Simulation summary

The reaction N2H4(g) → NH2* + NH2* (dissociative adsorption; NH2 goes to the In adatom and NH2 to the N rest atom) at an adatom and the nearest rest atom (bare In and bare N) on 2×2 In adatom structure of clean InN(000-1) (1.30 nm² supercell) was studied in r²SCAN+rVV10, where its Bader charge on the reacting In atom in the transition state equals 1.55 e.